* orthorhombic PtIrGeSi (space group Pmn2$_{1}$, #31): r2SCAN+rVV10 density of states within about 0.2 eV of the Fermi energy 0.128 states/eV per atom
* trigonal Al$_{2}$GaP$_{2}$As (space group P3m1, #156), (10$\bar{1}$0) in-plane biaxial strain of -1.5%: LDA calculated energy gap 1.01 eV
* monoclinic Ge$_{5}$SiN$_{8}$ (space group Pm, #6): HSE06@PBE calculated energy gap 3.57 eV
* monoclinic Mg$_{2}$CdCaSe$_{4}$ (space group Cm, #8): PW91 calculated lowest direct bandgap 1.972 eV
* SrZnVO4 (space group I4mm): BLYP net magnetization 0.11 μB/atom
* rock-salt TiN (space group Fm$\bar{3}$m, #225), (110) in-plane biaxial strain of -0.75%: MEAM (force field) (remark: without LO-TO splitting) highest phonon wavenumber at q = 0 (without LO–TO splitting) 568 cm-1
* La2PtTiS6 (space group Fm-3m), on the lattice of La2NiTiS6: PBE calculated energy gap 0.00 eV
* half-Heusler LiMgP (space group F$\bar{4}$3m, #216), -0.5% strain applied along the [110] axis: PBEsol ε$_{s}$ 11.4